Computed values

We ran r2SCAN-D4//ωB97X-D3(BJ) on the gas-phase dissociative ionization e⁻ + InMe(iBu) → InMe + iBu⁺ (rearranged) + 2 e⁻ (remark: not checked against measurements) and found that its 0 K thermochemical limit for the reaction is 7.39 eV.